gaseous RuS, name: ruthenium monosulfide; binary-encounter-Bethe (BEB) theory on G0W0 levels//ωB97X-D3(BJ) (remark: not checked against measurements); σ_max (total electron-impact ionization): 11.5 Å²; position of the maximum in the electron ionisation cross-section: 62 eV
gaseous TeHPh, name: hydrido(phenyl)tellurium; binary-encounter-Bethe (BEB) theory on G0W0 levels//ωB97X-D3(BJ) (remark: this method missed its lab check); σ_max (total electron-impact ionization): 20.0 Å²
gaseous ReI, name: rhenium monoiodide; binary-encounter-Bethe (BEB) theory on G0W0 levels//ωB97X-D3(BJ) (remark: not checked against measurements; a ground state's spin is unsure); σ_max (total electron-impact ionization): 12.2 Å²; position of the maximum in the electron ionisation cross-section: 54 eV
gaseous Si(CH2SiMe3)(OMe)3, name: trimethoxy(trimethylsilylmethyl)silane; binary-encounter-Bethe (BEB) theory on G0W0 levels//ωB97X-D3(BJ) (remark: this method missed its lab check); σ_max (total electron-impact ionization): 33.3 Å²
gaseous CuCp(CNMe), name: (cyclopentadienyl)(methyl isocyanide)copper; binary-encounter-Bethe (BEB) theory on G0W0 levels//ωB97X-D3(BJ) (remark: not checked against measurements); σ_max (total electron-impact ionization): 23.2 Å²; position of the maximum in the electron ionisation cross-section: 82 eV
gaseous Nb(O)Me3, name: trimethyloxoniobium; binary-encounter-Bethe (BEB) theory on G0W0 levels//ωB97X-D3(BJ) (remark: not checked against measurements); σ_max (total electron-impact ionization): 16.6 Å²; position of the maximum in the electron ionisation cross-section: 74 eV
gaseous SnMe2(OMe), name: methoxodimethyltin; binary-encounter-Bethe (BEB) theory on Hartree-Fock orbitals with an ωB97M-V threshold (remark: this method missed its lab check); σ_max (total electron-impact ionization): 14.2 Å²
gaseous Ta(NH2)2, name: diamidotantalum; binary-encounter-Bethe (BEB) theory on G0W0 levels//ωB97X-D3(BJ) (remark: not checked against measurements); σ_max (total electron-impact ionization): 12.9 Å²; position of the maximum in the electron ionisation cross-section: 62 eV
gaseous SnO(OH), name: hydroxooxotin; binary-encounter-Bethe (BEB) theory on Hartree-Fock orbitals with an ωB97M-V threshold (remark: this method missed its lab check); σ_max (total electron-impact ionization): 6.53 Å²
gaseous AlCl(NHMe), name: chloro(methylamido)aluminium; binary-encounter-Bethe (BEB) theory on G0W0 levels//ωB97X-D3(BJ) (remark: this method missed its lab check); σ_max (total electron-impact ionization): 12.4 Å²
gaseous CuCl(vtms), name: chloro(vinyltrimethylsilane)copper; binary-encounter-Bethe (BEB) theory on G0W0 levels//ωB97X-D3(BJ) (remark: not checked against measurements); σ_max (total electron-impact ionization): 23.0 Å²; position of the maximum in the electron ionisation cross-section: 84 eV
gaseous SiH(SH), name: hydrido(sulfanyl)silicon; binary-encounter-Bethe (BEB) theory on G0W0 levels//ωB97X-D3(BJ) (remark: this method missed its lab check); σ_max (total electron-impact ionization): 8.64 Å²